DFT results

ordered ScTa0.5Nb0.5O4 in Cm by DFT (PBE) -> mean bond length at the Ta site for 6-fold coordination 2.008 Å, mean bond length at the Nb site for 6-fold coordination 2.008 Å
gamma-TaNO by DFT (PBE) -> mean bond length at the Ta site for 6-fold coordination 2.072 Å
ordered Ta0.5Nb0.5SbO5 in P1 by DFT (PBE) -> mean bond length at the Ta site for 6-fold coordination 2.022 Å
TaSbO5 in Cc by DFT (PBE) -> mean bond length at the Ta site for 6-fold coordination 2.023 Å
YTaO4 in P21/c by DFT (PBE) -> mean bond length at the Ta site for 6-fold coordination 2.015 Å
Hf2NbTaTiC5 in Imm2 by r2SCAN meta-GGA -> mean bond length at the Ta site for 6-fold coordination 2.240 Å
M'-LuTaO4 in P2/c by r2SCAN meta-GGA -> mean bond length at the Ta site for 6-fold coordination 2.020 Å
ZrTa2Mo3C6 in P2/m by DFT (PBEsol) -> mean bond length at the Ta site for 6-fold coordination 2.189 Å
ZrTi2TaVN5 in Imm2 by DFT (PBE) -> mean bond length at the Ta site for 6-fold coordination 2.168 Å
Sr3HfTaNbO9 in Amm2 by r2SCAN meta-GGA -> mean bond length at the Ta site for 6-fold coordination 2.009 Å
ordered CrTa0.5Nb0.5Se4 in Pm by rev-vdW-DF2 -> mean bond length at the Ta site for 6-fold coordination 2.584 Å, mean bond length at the Nb site for 6-fold coordination 2.593 Å
TiTa2NbO8 in C2/m by DFT (PBE) -> mean bond length at the Ta site for 6-fold coordination 2.040 Å
TiTaO4 in P21/c by DFT (PBE) -> mean bond length at the Ta site for 6-fold coordination 2.011 Å
TaNb2AlCN3 in Pmm2 by r2SCAN meta-GGA -> mean bond length at the Ta site for 6-fold coordination 2.260 Å
ordered KTa0.5Nb0.5O3 in Imm2 by DFT (PBE) -> mean bond length at the Ta site for 6-fold coordination 2.027 Å
NbTa3O8 in C2/m by DFT (PBEsol) -> mean bond length at the Ta site for 6-fold coordination 2.040 Å